Calculated properties

Compound  Symmetry  Case  Method  Work function [eV]
(1 1 0)-oriented Nb2MoZn surface  No. 123  9.2 Å thick layer  DFT (r2SCAN)  4.70